compound  space group  functional  reflectance (450 nm) [%]  reflectance (550 nm) [%]  reflectance (633 nm) [%]  reflectance (650 nm) [%]
ScMn3B2  P6/mmm  r²SCAN  49  47  48  48